DFT results

PrRhIn5 (#123), selenium dissolved at low concentration
functional: r2SCAN meta-GGA
remark: it replaces In
heat of solution at saturation: 1.94 eV
change of volume: 2.4 Å³ per solute atom

Cu2InGaTe4(101) (#82), Te termination above In, from the bulk band edges
functional: r²SCAN+rVV10
electron affinity: 4.17 eV